| formula | symmetry | system | theory | remark | result |
|---|---|---|---|---|---|
| an isolated pair of neutral Mg and Nb atoms | - | lowest electronic state found, relative to the separate atoms | scalar-relativistic MP2 | not checked against measurements; less sure, as one determinant describes the pair poorly | interaction energy at a separation of 0.6 Å 552.6 eV; interaction energy at a separation of 0.7 Å 328.2 eV; interaction energy at a separation of 0.8 Å 210.3 eV |
| beta-Si3N4 | P63/m | Pb on Si's site, with the pure elements as reservoirs | r2SCAN with HSE06 band edges | not converged with the cell's size; not checked against measurements | formation energy with the Fermi level at midgap 7.17 eV; thermodynamically stable charge state at EF = E_VBM + Eg/2 0.00 e |
| supported Mo_2 cluster on a single layer of MoSe2 | - | most stable three-dimensional or standing geometry | r2SCAN+rVV10 | - | minimum Mo–Mo distance within the cluster 2.02 Å; min. distance to a surface selenium atom 2.77 Å; sum of the Bader charges of the cluster atoms 0.42 e; sum of the Hirshfeld spin moments of the cluster atoms 0.8 μ_B; cluster/support interaction energy with the isolated cluster kept at its adsorbed geometry (positive for attraction) 1.18 eV |
| hydrogenated amorphous silicon carbon nitride (SiCN:H) with 39 at.% H (model composition Si36N22C28H54) | - | one NH3 molecule, at rest in the lowest-energy site of one cell, centered 2 Å from the nearest atom of the pristine glass, shortest contact N–H 1.90 Å | r2SCAN+rVV10 | the glass is a bond-switching model | harmonic vibrational frequency of the guest's 7th highest mode with the glass atoms frozen 400 1/cm; harmonic vibrational frequency of the guest's 8th highest mode with the glass atoms frozen 330 1/cm; harmonic vibrational frequency of the guest's 9th highest mode with the glass atoms frozen 240 1/cm; harmonic vibrational frequency of the guest's 10th highest mode with the glass atoms frozen 200 1/cm; harmonic vibrational frequency of the guest's 11th highest mode with the glass atoms frozen 130 1/cm; harmonic vibrational frequency of the guest's 12th highest mode with the glass atoms frozen 110 1/cm |
| melt-quenched amorphous InGaZnO4 (quench rate 270 K/ps) | - | In atom (bonded to 5 O; 3.77 Å from the defect) at an O vacancy (charge +2; the missing O was bonded to 2 In and 1 Ga; nearest metals In at 2.6 Å, In at 2.6 Å, Zn at 2.8 Å, In at 2.9 Å and Ga at 3.1 Å) | r²SCAN | such values missed their lab check, which had only other elements; a learned potential made the glass | ¹¹⁵In nuclear quadrupole coupling constant (C_Q) 106 MHz; electric-field-gradient (EFG) asymmetry η 0.61 |
| Al substituting for Zr at the 180° domain wall on (010) in ferroelectric orthorhombic (Pca2_1) ZrO2 | - | defect of charge -1 at (0, 0, 0) in paraelectric parent coordinates, one per 54 Å² of wall, tetragonal pattern unreversed, polar layers unshifted | r2SCAN+rVV10 | not checked against measurements; the wall slides freely from some places; uncorrected for its images' field, which can attract the wall | defect binding energy at the domain wall, where positive values favor binding 0.431 eV |
| O-site N dopant in amorphous InGaZnO (In/Ga/Zn = 2/1/1) | - | O site, originally CN = 4 with r(Zn–O) = 1.92, 2.02 Å and r(In–O) = 2.09, 2.15 Å | HISS | a learned potential made the glass; not checked against measurements, and a related check on crystals missed; one site in one model | (+/−) thermodynamic transition level below the conduction band edge 1.31 eV; (+/−) thermodynamic transition level above the valence band edge 1.84 eV |
| reaction Ti(N(CH3)2)2(HCl)(NH2)* → Ti(N(CH3)2)2(NH2)* + HCl* on N/Ti-terminated TiN(100) | - | - | optB88-vdW//rev-vdW-DF2 | the same calculation in rev-vdW-DF2 missed its lab check; only an estimate, as no saddle converged; a reactant or product has no intact minimum; further bonds break past the saddle | intrinsic activation energy of the surface step, from the adsorbed reactant 0.21 eV |
| O vacancy near the Si(001)/SiO2 boundary (model no. 2) | - | 5.0 Å into the amorphous SiO2 from interface 1, total charge +1, reaction: Si-H-Si → Si-Si + H on a nearby anion | r2SCAN + harmonic transition-state theory | one path at one site in one model; the products have a lower arrangement; only H's modes are counted; no tunnelling; not checked against measurements | kH/kD for the reverse reaction at 125 °C 4.4; kH/kD for the reverse reaction at 400 °C 2.6 |
| polar o-HfO2 with 6.25% of the cations replaced by Gd and 1.56% of the O sites left vacant as compensation | - | biaxially strained (+3%) (111) film, one Hf30Gd2O63 special quasi-random supercell, monodomain state, direction 1 the long axis and direction 3 the polar axis, with P measured from fluorite | LDA | not checked against measurements; functionals disagree widely | effective thin-film piezoelectric coefficient d33,f (substrate-clamped, along the surface normal) 1.49 pm/V |
| a-InGaZnO (In:Ga:Zn = 3:1:2) | - | Zn atom (bonded to 4 O at 1.91 to 2.15 Å), pristine, quenched model 2 | r2SCAN with semicore states | such values missed their lab check; a learned potential made the glass | QCC C_Q for Zn-67 28.2 MHz |
| H at a subsurface interstitial site of W(110) | - | 1.8 H/nm², most stable site at depth ≤ 2.15 Å | rev-vdW-DF2 | - | height of the hydrogen atom over the uppermost atoms of the pristine surface -0.96 Å; d_min(H–W) 1.81 Å; Bader net atomic charge Q(H) -0.47 e |